{"compound": "NiLa2Ge3", "space_group": "Fmmm", "method": "r²SCAN", "remark": "metallic, and in good metals electrons carry most of the heat", "ratio of bulk modulus to shear modulus": 1.54, "longitudinal sound velocity v_L [km/s]": 4.87, "transverse sound velocity [km/s]": 2.87, "average sound velocity [km/s]": 3.18, "T_D [K]": 337, "minimal lattice thermal conductivity (k_min) [W m⁻¹ K⁻¹]": 0.75}
{"compound": "MoFe2B4", "space_group": "Immm", "method": "r²SCAN", "remark": "metallic, and in good metals electrons carry most of the heat", "ratio of bulk modulus to shear modulus": 1.35, "longitudinal sound velocity v_L [km/s]": 8.54, "transverse sound velocity [km/s]": 5.21, "average sound velocity [km/s]": 5.76, "T_D [K]": 844, "minimal lattice thermal conductivity (k_min) [W m⁻¹ K⁻¹]": 2.6}
{"compound": "Pd6Ga2Sb", "space_group": "P-62m", "method": "r²SCAN", "remark": "metallic, and in good metals electrons carry most of the heat", "ratio of bulk modulus to shear modulus": 4.60, "longitudinal sound velocity v_L [km/s]": 4.15, "transverse sound velocity [km/s]": 1.70, "average sound velocity [km/s]": 1.93, "T_D [K]": 229, "minimal lattice thermal conductivity (k_min) [W m⁻¹ K⁻¹]": 0.67}
{"compound": "Ba2Sr(BO3)2", "space_group": "R-3m", "method": "r²SCAN", "ratio of bulk modulus to shear modulus": 2.61, "longitudinal sound velocity v_L [km/s]": 5.07, "transverse sound velocity [km/s]": 2.55, "average sound velocity [km/s]": 2.86, "T_D [K]": 346, "minimal lattice thermal conductivity (k_min) [W m⁻¹ K⁻¹]": 0.93}
{"compound": "AgCuHgSiSe4", "space_group": "I-4", "method": "r²SCAN", "ratio of bulk modulus to shear modulus": 3.16, "longitudinal sound velocity v_L [km/s]": 3.72, "transverse sound velocity [km/s]": 1.75, "average sound velocity [km/s]": 1.97, "T_D [K]": 204, "minimal lattice thermal conductivity (k_min) [W m⁻¹ K⁻¹]": 0.48}
{"compound": "Ti3Ag4", "space_group": "I4/mmm", "method": "r²SCAN", "remark": "metallic, and in good metals electrons carry most of the heat", "ratio of bulk modulus to shear modulus": 2.53, "longitudinal sound velocity v_L [km/s]": 4.86, "transverse sound velocity [km/s]": 2.47, "average sound velocity [km/s]": 2.77, "T_D [K]": 322, "minimal lattice thermal conductivity (k_min) [W m⁻¹ K⁻¹]": 0.83}
{"compound": "TiInCuTe3", "space_group": "Cmcm", "method": "r²SCAN+rVV10", "remark": "metallic, and in good metals electrons carry most of the heat", "ratio of bulk modulus to shear modulus": 1.80, "longitudinal sound velocity v_L [km/s]": 3.15, "transverse sound velocity [km/s]": 1.78, "average sound velocity [km/s]": 1.98, "T_D [K]": 201, "minimal lattice thermal conductivity (k_min) [W m⁻¹ K⁻¹]": 0.43}
{"compound": "Ba2GeSbAs", "space_group": "P2_1/m", "method": "r²SCAN+rVV10", "ratio of bulk modulus to shear modulus": 3.51, "longitudinal sound velocity v_L [km/s]": 2.68, "transverse sound velocity [km/s]": 1.22, "average sound velocity [km/s]": 1.37, "T_D [K]": 124, "minimal lattice thermal conductivity (k_min) [W m⁻¹ K⁻¹]": 0.26}